Calculated properties

gas-phase reaction Zn(triaz)2 → Zn(triaz) + triaz, triaz: 1,3-diisopropyltriazenido by a collision-limit estimate on r²SCAN-D4//PBE0-D3(BJ) (remark: not checked against measurements) -> upper limit of log10 k∞ (k∞ in s⁻¹) at 200 °C -14.9, upper limit of log10 k∞ (k∞ in s⁻¹) at 300 °C -8.5, upper limit of log10 k∞ (k∞ in s⁻¹) at 400 °C -4.0
the gas-phase reaction Li(OEt) → Li + OEt by a collision-limit estimate on ωB97M(2)//PBE0-D3(BJ) (remark: not checked against measurements) -> upper limit of log10 k∞ (k∞ in s⁻¹) at 200 °C -24.1, upper limit of log10 k∞ (k∞ in s⁻¹) at 300 °C -16.9, upper limit of log10 k∞ (k∞ in s⁻¹) at 400 °C -11.9
gas-phase reaction HfCp(OEt)3 → HfCp(OEt)2 + OEt by a collision-limit estimate on ωB97M(2)//PBE0-D3(BJ) (remark: not checked against measurements) -> upper limit of log10 k∞ (k∞ in s⁻¹) at 200 °C -31.7, upper limit of log10 k∞ (k∞ in s⁻¹) at 300 °C -22.6, upper limit of log10 k∞ (k∞ in s⁻¹) at 400 °C -16.2
gas-phase reaction PCl2(NHtBu) → PCl2 + NHtBu by a collision-limit estimate on PBE0-D3(BJ) (remark: not checked against measurements) -> upper limit of log10 k∞ (k∞ in s⁻¹) at 200 °C -14.4, upper limit of log10 k∞ (k∞ in s⁻¹) at 300 °C -8.4, upper limit of log10 k∞ (k∞ in s⁻¹) at 400 °C -4.2
gas-phase reaction WFCl5 → WCl5 + F by a collision-limit estimate on r²SCAN-D4//PBE0-D3(BJ) (remark: not checked against measurements; spin-orbit coupling is treated only roughly) -> upper limit of log10 k∞ (k∞ in s⁻¹) at 200 °C -26.7, upper limit of log10 k∞ (k∞ in s⁻¹) at 300 °C -19.0, upper limit of log10 k∞ (k∞ in s⁻¹) at 400 °C -13.6
gas-phase reaction As(iBu)Cl2 → AsCl2 + iBu by a collision-limit estimate on ωB97M-V//PBE0-D3(BJ) (remark: not checked against measurements) -> upper limit of log10 k∞ (k∞ in s⁻¹) at 200 °C -8.4, upper limit of log10 k∞ (k∞ in s⁻¹) at 300 °C -3.4, upper limit of log10 k∞ (k∞ in s⁻¹) at 400 °C 0.1
the gas-phase reaction Rh(CO)3(NO) → Rh(CO)3 + NO by a collision-limit estimate on ωB97M(2)//PBE0-D3(BJ) (remark: not checked against measurements) -> upper limit of log10 k∞ (k∞ in s⁻¹) at 200 °C -1.7, upper limit of log10 k∞ (k∞ in s⁻¹) at 300 °C 1.9, upper limit of log10 k∞ (k∞ in s⁻¹) at 400 °C 4.5
gas-phase reaction CF3Cl → CF2Cl + F by a collision-limit estimate on PBE0-D3(BJ) (remark: not checked against measurements) -> upper limit of log10 k∞ (k∞ in s⁻¹) at 200 °C -36.3, upper limit of log10 k∞ (k∞ in s⁻¹) at 300 °C -26.8, upper limit of log10 k∞ (k∞ in s⁻¹) at 400 °C -20.1